[py-sc-fermi, on r2SCAN's energies with HSE06's band edges] BaY₂O₄ (Pnma, No. 62): Fermi energy E_F above the valence band maximum at 700 K = 1.10 eV, log10 valence-band hole density (cm⁻³, T = 700 K) = 12.8
[py-sc-fermi, on r2SCAN's energies with HSE06's band edges] beta-Ga₂Se₃: Fermi energy E_F above the valence band maximum at 700 K = 0.57 eV, log10 valence-band hole density (cm⁻³, T = 700 K) = 16.0